Simulation summary

[r2SCAN+rVV10] RuO₂/o-Hf₀.₅Zr₀.₅O₂/RuO₂ stack in short circuit ((001)-oriented Pca2_1 film, O-terminated (100) electrodes), 8 cation planes thick, ordered alloy, rutile RuO2 strained to fit the film, abrupt single-domain model, polarization counted from cubic fluorite, at the interface that the polarization points away from (remark: not checked against measurements; the film became distorted at an interface; the film reconstructed here): density of atomic contacts across the interface between film-side O and electrode-side Ru = 7.6 per nm², min. contact length (film O to electrode Ru) = 1.83 Å, mean interfacial bond length between film O and electrode Ru = 1.93 Å, density of atomic contacts across the interface between film-side Hf and electrode-side O = 6.3 per nm², min. contact length (film Hf to electrode O) = 2.10 Å, mean interfacial bond length between film Hf and electrode O = 2.35 Å
[r2SCAN+rVV10] short-circuited Ru(0001)/Pca2_1-Hf₀.₅Zr₀.₅O₂(111)/Ru(0001) heterostructure, 6 cation planes thick, ordered alloy, at +2% biaxial strain, hcp Ru strained to fit the film, abrupt single-domain model, polarization counted from cubic fluorite, at the interface that the polarization points toward (remark: not checked against measurements): density of atomic contacts across the interface between film-side O and electrode-side Ru = 6.4 per nm², min. contact length (film O to electrode Ru) = 2.03 Å, mean interfacial bond length between film O and electrode Ru = 2.07 Å, density of atomic contacts across the interface between film-side Zr and electrode-side Ru = 17.0 per nm², min. contact length (film Zr to electrode Ru) = 2.93 Å, mean interfacial bond length between film Zr and electrode Ru = 3.39 Å
[r2SCAN+rVV10] P4mm PbTiO₃(001) slab between two RuO₂-terminated SrRuO₃(001) electrodes held at the same potential, 17 cation planes thick, ending in PbO, at -2% biaxial strain, cubic perovskite SrRuO3 strained to fit the film, abrupt single-domain model, at the interface that the polarization points away from (remark: not checked against measurements): density of atomic contacts across the interface between film-side O and electrode-side Ru = 6.9 per nm², min. contact length (film O to electrode Ru) = 1.92 Å, mean interfacial bond length between film O and electrode Ru = 1.92 Å